| compound | space group | system | functional | density of states within about 0.4 eV of the Fermi level [states/eV per atom] |
|---|---|---|---|---|
| hexagonal CaY3 | P6_3/mmc | Ba incorporated on the Ca sublattice, substitution level 1/6 | r²SCAN | 1.729 |